First-principles data

InAlO3 (R3c), +1% biaxial strain in the (10-10) plane | DFT (LDA) | calculated band gap: 2.13 eV
LiAgCSe3 (Cc), at 6 GPa | HSE06+D3(BJ) | calculated band gap: 1.40 eV